{"compound": "CrTi₂S₄", "space_group": "No. 12", "method": "DFT (r2SCAN)", "log moment slope with log volume": 1.23, "hydrostatic bulk modulus [GPa]": 75.5}
{"compound": "Y3SnN", "space_group": "Pm-3m", "method": "DFT (r2SCAN)", "permittivity at 633 nm (ε1)": -0.95, "permittivity at 633 nm (ε2)": 8.3}
{"compound": "InIrO4", "space_group": "P2/c", "method": "DFT (r2SCAN)", "electrons per atom (filled shells, In 5s)": 0.5, "band centre from the Fermi level (filled shells, In 5s) [eV]": -6.26, "electrons per atom (filled shells, In 5p)": 0.7, "band centre from the Fermi level (filled shells, In 5p) [eV]": -4.97, "electrons per atom (filled shells, Ir 5d)": 6.4, "band centre from the Fermi level (filled shells, Ir 5d) [eV]": -4.31}
{"compound": "NaYBr4", "space_group": "P2/m", "method": "r²SCAN+rVV10", "formation energy [eV/atom]": -2.0}
{"compound": "KNaCd2Br6", "space_group": "R3", "method": "r²SCAN+rVV10", "formation energy [eV/atom]": -1.3}
{"compound": "Ba₂YAmO₆", "space_group": "No. 225", "method": "hybrid DFT (HSE06)", "theoretical least direct gap [eV]": 3.36}
{"compound": "KCuTiS3", "space_group": "P21/m", "method": "DFT (r2SCAN)", "electrons per atom (filled shells, S 3p)": 4.8, "band centre from the valence band top (filled shells, S 3p) [eV]": -3.36}
{"compound": "Hf₂NbNi", "space_group": "No. 123", "method": "DFT (r2SCAN)", "quadrupole coupling size (Nb) [MHz]": 31.3, "highest NQR line (Nb) [MHz]": 5.22, "field gradient Vzz (Ni) [×10²¹ V/m²]": -2.71, "field gradient's asymmetry (Ni)": 0.00, "quadrupole coupling size (Ni) [MHz]": 10.6, "highest NQR line (Ni) [MHz]": 5.30}